DFT results

formula  space group  theory  remark  formation enthalpy [eV atom⁻¹]
Cs2CaCdBr6  Fm-3m  PBEsol  -  -1.7
K2TlGaSe6  Cm  TPSS  doubtful: it includes the strain energy of another functional's geometry  -0.5
Na2KPS4  I-42m  SG4  -  -0.9
HfPt2S4Se2  P-3m1  BEEF-vdW  doubtful: it relaxed to a cell whose proportions differ from the given one's by over 8%  -0.8